DFT results

We ran r2SCAN+rVV10+SOC on Hf substitutional at the Zr site of freestanding single-layer 1T-ZrSe₂ (remark: such values missed their lab check) and found that its (2+/0) defect level above the top of the valence band is -0.88 eV, its (2+/0) defect level below the bottom of the conduction band is 1.56 eV and its (+2/0) charge transition level relative to the vacuum level is -6.71 eV. When H loss from adsorbed Mo(NH₃)F₂ to give Mo(NH₂)F₂* and H* on β-Mo₂N(001) with Mo/N termination is calculated with optB88-vdW//rev-vdW-DF2 (remark: the same calculation in rev-vdW-DF2 missed its lab check), the activation energy from the adsorbed reactant is 1.07 eV. We ran r2SCAN+rVV10 on the etch step (*Si)2(*SiH)SiH + I(g) → (*Si)2(*SiH)Si• + HI(g) (I• taking H) on (2×1) Si(100) with one hydrogen atom chemisorbed on each atom of the surface dimers (simulation box with 1.18 nm² in-plane area) (remark: its k-points omit Γ, so the gap may be too wide; the saddle covers only part of the step) and found that its calculated thin-slab energy gap at the reaction saddle point, taking surface states into account is 0.21 eV. When gaseous SiCl4 (p = 10 Pa, p(N₂) = 100 Pa) is calculated with unimolecular rate theory on ωB97M-V//PBE0-D3(BJ) (remark: this method missed its lab check on main-group rates), the log10(k_max / s⁻¹) for total one-step unimolecular decomposition at 100 °C, with k_max an upper bound is -47.1, the log10(k_max / s⁻¹) for total one-step unimolecular decomposition at 200 °C, with k_max an upper bound is -33.7, the log10(k_max / s⁻¹) for total one-step unimolecular decomposition at 300 °C, with k_max an upper bound is -25.2 and the log10(k_max / s⁻¹) for total one-step unimolecular decomposition at 400 °C, with k_max an upper bound is -19.3. When gaseous AlMe(CF3) (name: methyl(trifluoromethyl)aluminium) is calculated with ωB97M-V//ωB97X-D3(BJ), the Al-centred 3s character of the orbital holding the additional electron in the structurally relaxed anion is 38 %, the Al-centred 3p character of the orbital holding the additional electron in the structurally relaxed anion is 37 %, the C-centred 2p character of the orbital holding the additional electron in the structurally relaxed anion is 10 %, the proportion of the added electron's orbital lying outside the occupied shells of the free atoms at the optimized anion geometry is 6 % and the r_rms (added-electron orbital, anion at its optimized geometry) is 2.0 Å. We ran ωB97M-V//ωB97X-D3(BJ) on Cl⁺ fragment ion production via e⁻ + SiHClI₂ → SiHI₂ + Cl⁺ + 2e⁻ in the gas phase (remark: not checked against measurements) and found that its thermochemical threshold Eth(0 K) is 17.52 eV. When an isolated neutral K–Ir atom pair (zero of energy at infinitely separated atoms, lowest electronic state obtained) is calculated with scalar-relativistic LDA (remark: not checked against measurements), the V(r = 0.7 Å) is 634.5 eV, the V(r = 0.8 Å) is 373.4 eV and the V(r = 0.9 Å) is 222.7 eV. We ran harmonic transition-state theory on optB88-vdW//rev-vdW-DF2 on the reaction SiF2I2* → SiFI2* + F* on Si-terminated IrSi(011) (axes b < a < c) (remark: the same calculation in rev-vdW-DF2 missed its lab check on barriers; only an estimate, as no saddle converged) and found that its lg(k_fwd/s⁻¹) at 200 °C is 8.3, its lg(k_fwd/s⁻¹) at 300 °C is 9.1, its lg(k_fwd/s⁻¹) at 400 °C is 9.7, its log10 of the reverse rate constant in s⁻¹ at 300 °C, per site at unit coverages is -4.4 and its reactive sticking coefficient at 300 °C (log10) is -1.9. When a free-standing 0.57 nm thick (110) film of CuAl2 (I4/mcm) (5 atomic layers, both faces Al-terminated and cut 1.35 Å above the next Al layer, with 4.9 F atoms/nm² adsorbed in an ordered layer on the top face, 300 K, current along [001]) is calculated with RPBE on rescaled r2SCAN geometries (remark: not checked against measurements), the ballistic electrical conductance per unit transverse length is 4.55 G₀/nm, the Sharvin conductance per unit area is 0.611 ×10¹⁵ S/m², the bulk-normalized ballistic conductance per area is 0.541, the bulk-normalized conductivity (CRTA, same τ as bulk) is 0.276 and the fraction of the adsorbate-free film's ballistic conductance along the same lattice direction is 0.685. When an N atom (in C9H17N2O3Zr; bonded to 2 C and Zr; accepting an H bond from O; one of 2 alike) of the adsorbed product of the step O-Zr(C5H5)(NMe2)2* + O3 → O-Zr(C5H5)(NMe2)(NMeCH2-OOOH)* (earlier: ZrCp(NMe2)3 binds at O-H and loses NMe2 as HNMe2) on (101) surface of α-cristobalite SiO₂ with a single-silanol density of 4.9 nm⁻² (adsorbed at an areal density of 0.61/nm²) is calculated with r2SCAN ΔSCF on r2SCAN+rVV10 geometries (remark: its lab check passed, but had no case like this; the product may have lower forms), the binding energy Eb of the nitrogen 1s level with respect to the vacuum level of the surface without adsorbates (calibrated to one measured line) is 403.70 eV. When Ti on the Hf sublattice at the 180° domain boundary on (100) in polar orthorhombic HfO₂ (Pca2_1, No. 29) (with the tetragonal pattern reversed and the polar layers in register, charge 0, defect at (0, 0, 0) of the non-polar parent's cell, one defect per 51 Å² of wall, wall moving with oxygen crossing the cation plane) is calculated with r2SCAN+rVV10 (remark: not checked against measurements), the ΔE‡ of the domain-wall step through the defect, easier direction is 0.031 eV, the ΔE‡ of the domain-wall step through the defect, harder direction is 0.136 eV, the overall DW propagation barrier across the defect site (easier direction) is 0.224 eV, the overall energy barrier for the domain wall to pass the defect, harder direction is 0.251 eV and the pristine-wall migration barrier for the same area of wall is 0.097 eV. We ran rev-vdW-DF2 on r2SCAN+rVV10 geometries on the reaction Si-CH3 + H2 → Si-H + CH4 of one molecule with one Si-CH3 bond in porous organosilicate glass (SiCOH) with a CH3:Si ratio of 2:3 (Si₂₇C₁₈O₄₅H₅₄ model) (scission of one 1.83 Å bond chosen for its low-energy product, with 3 O and 1 C around the attacked silicon and 3 H and 1 Si around the leaving carbon, whose other bonds lie 110°, 110° and 111° from it) (remark: not checked against measurements; the glass is a bond-switching model) and found that its relative energy ΔE of the reactant complex (free gas + empty glass = 0) is 0.35 eV.